Calculated properties

r2SCAN+rVV10 gives wurtzite AlN with B on 25% of the cation sites, with the dopants filling adjacent basal planes in turn (stress-free, Al36B12N48 cell) an average Z*_Born(B) for directions perpendicular to c of 2.11 e, a mean Born dynamical charge of B along [0001] or [001] (c axis) of 2.07 e, an average Z*_Born(Al) for directions perpendicular to c of 2.56 e, a mean Born dynamical charge of Al along [0001] or [001] (c axis) of 2.81 e, an average Z*_Born(N) for directions perpendicular to c of -2.45 e and a mean Born dynamical charge of N along [0001] or [001] (c axis) of -2.62 e.